At the Boltzmann equation in r2SCAN+U level, FeAl3O6 (R3) (temperature: 300) (remark: without scattering by spins) shows a r2SCAN+U direction-averaged lattice thermal conductivity κ_L at 300 K of 18.5 W/m-K, a minimum over directions of the lattice thermal conductivity κ_l at 300 K from Boltzmann transport using r2SCAN with a Hubbard U correction of 18.26 W/m-K and a κ_L,max/κ_L,min at 300 K from the r²SCAN+U phonon BTE of 1.04.
At the r2SCAN+rVV10 level, Be2ClF7 (Cc) shows a mean atomic volume of 13.2 Å³ per atom.
At the r2SCAN level, the (01-11) surface of PtB (P-3m1) shows a surface formation energy of 1.58 J/m².
According to r2SCAN, Al4GaAs5 (#156) (temperature: 300) has a LTC in the direction of easiest heat flow at 300 K from the phonon Boltzmann equation at the r2SCAN level of 54.54 W/m-K, an average lattice thermal conductivity κ_L at 300 K without isotope scattering (Boltzmann transport equation, r2SCAN) of 46.47 W/m-K, a relative weight of four-phonon processes in the scattering of heat-conducting phonons at 300 K (r2SCAN Boltzmann transport) of 12.0 %, a phonon mean-free-path at a normalised accumulated thermal conductivity of 0.5 at 300 K (Peierls–Boltzmann equation, r²SCAN) of 200.2 nm, a BTE-calculated LTC along the a axis at 300 K using r2SCAN of 54.54 W/m-K and a lattice thermal conductivity along the b axis at 300 K (BTE, r2SCAN) of 54.54 W/m-K.
At the r2SCAN level, RhCoFe2 (#123) shows a shear modulus of elasticity of 100 GPa and an elastic modulus of 258 GPa.
At the r2SCAN+rVV10 level, CuMgSb (#120) shows a mass density of 5.97 g/cm³, an energy relative to competing phases of 56 meV per atom and a cohesive energy of the solid of 3.19 eV atom⁻¹.
At the r2SCAN level, VTa2B3O12 (#141) shows a mass density of 6.85 g/cm³, an energy relative to competing phases of 72 meV per atom and a cohesive energy of the solid of 6.79 eV atom⁻¹.
According to r2SCAN, the (100) surface of CuCo3O6 (C2/m) has a work function of 5.98 eV.